DFT results

NbZr2CN2(001) surface (I4/mmm), 13.7 Å film by GGA-PBEsol → surface energy 1.23 J/m2
AuSnSb (R3) by HSE (remark: doubtful: it includes the strain energy of another functional's geometry) → energy of formation 0.01 eV/atom
SnWS2Se2, substitutional tellurium on the selenium site (Te_Se) (2-fold site) in a sheet, 12.5% Te by BEEF-vdW (remark: doubtful) → density of states within about 0.4 eV of the Fermi level 0.382 states/eV per atom
In2NaI3(001) surface (Immm), 21.5 Å film by HSE → ionization energy 5.21 eV
Pb3ZnSe4 (Pm-3m) by GGA-PBEsol → density of states within about 0.4 eV of the Fermi level 0.213 states/eV per atom, highest zone-centre vibration of the computed cell 118.1 cm⁻¹
Cu2SrSi2 (I4/mmm) by HSE (remark: doubtful: it includes the strain energy of another functional's geometry) → energy of formation -0.33 eV/atom
TaVC2 (P3) by optB88-vdW → density of states within about 0.4 eV of the Fermi level 0.494 states/eV per atom
Na5PO4Te (P4/nmm) by HSE → energy of formation -1.90 eV/atom